Calculated properties

A Si atom (bonded to 2 Cl, and to 3 Mo of the surface) of intact adsorbed SiCl2 on bare Mo(110) (coverage 0.89 per nm²) was studied in r2SCAN ΔSCF on r2SCAN+rVV10 geometries (remark: not checked against measurements; at best metastable, as a reacted form is lower), where its Si 2p3/2 BE shift from Si with 2 bonded Cl neighbors in SiCl2 vapor (WF of the adsorbate-free surface added) equals -4.55 eV, its silicon 2p3/2 chemical shift (initial-state part, relative to silicon bonded to 2 Cl in SiCl2 vapour, after adding the work function of the surface without adsorbates) equals -0.59 eV and its final-state (FS) term of the Si 2p3/2 CLS (ref. Si bound to 2 Cl in SiCl2 gas, adsorbate-free surface WF added) equals -3.96 eV. A C atom (in a molecule with no bond to the surface; bonded to 3 H and N; one of 8 alike) of intact adsorbed Mo(NMe2)4 on α-cristobalite SiO2(101) surface with 4.9 single silanol groups per nm² (coverage 0.61 × 10¹⁴ cm⁻²) was studied in r2SCAN ΔSCF on r2SCAN+rVV10 geometries (remark: its lab check passed, but had no case like this), where its EB(C 1s) (adsorbate-free surface E_vac = 0, calibrated to one experimental line) equals 290.66 eV.